Simulation summary

WS2, sheet | PBEsol | EA: 3.80 eV
TiZrPtS6, 2D form | r2SCAN | EA: 5.27 eV
NaNbCl6, sheet, -1.5% biaxial strain in its plane | PBEsol | EA: 5.30 eV
SnPt2Se6, sheet | PBE | EA: 4.37 eV
MoSTe, 2D form | PW91+SOC (remark: doubtful) | EA: 3.47 eV
Mo2SSe3, 2D form, uniaxially strained in-plane by -1%, normal to a shortest lattice vector | r2SCAN (remark: doubtful) | EA: 3.71 eV
Sn2TiZrS8, 2D form, +2% in-plane biaxial strain | PBE | EA: 6.32 eV
MoWO6, 2D form | rVV10 (remark: doubtful) | EA: 7.58 eV